ordered In$_{0.75}$Al$_{0.25}$N (#160) | PBE | lattice constant a 3.447 Å | lattice constant c 34.08 Å